DD-r2SCANH with spin-orbit coupling predicts that ordered CdTe₀.₈₇₅S₀.₁₂₅ in F4̄3m has a calculated energy band gap of 1.28 eV.
HISS gives stannite Cu2ZnGeS4 in I-42m a calculated HISS band gap of 2.19 eV and a calculated Eg^dir − Eg (HISS) of 0.00 eV. Measurements on it find a band gap of 2.25 eV (stannite, 300 K, direct).
r²SCAN predicts that MoTa₂ in I4/mmm has a mass density of 14.81 g/cc, an energy above the convex hull of competing phases of -2 meV atom⁻¹, an E_coh per atom of 7.34 eV atom⁻¹ and a DOS at the Fermi level of 0.92 per eV per atom.
r2SCAN+U predicts that Mo₁₆PtMg₇O₃₂ in Fmm2 has a mass density of 5.86 g/cc.
r²SCAN gives the (111) surface of TaCuGa2 in P4/mmm a γ_surf of 1.56 J/m^2.
r²SCAN gives VMg₄O₅ in I4/m a formation enthalpy of -2.81 eV atom⁻¹.
r²SCAN gives Ga₂CdSe₂S₂ (100) in C2 a γ_surf of 0.52 J/m^2.
HSEsol predicts that Sn₄HgPb₁₁Te₁₆ in Cm has a formation enthalpy of -0.37 eV atom⁻¹.